| Formula | Case | Theory | Mean Bader charge of Sc [e] | Mean Bader charge of Zr [e] | Mean Bader charge of O [e] | Mean Bader charge of Cl [e] |
|---|---|---|---|---|---|---|
| antipolar Pbca ZrO₂ co-doped with 6.25% Sc on the cation sublattice and 3.12% Cl on the anion sublattice | relaxed lattice parameters and positions (zero stress), one Zr₃₀Sc₂O₆₂Cl₂ SQS, no configurational averaging | r2SCAN+rVV10 | 2.08 | 2.68 | -1.34 | -0.70 |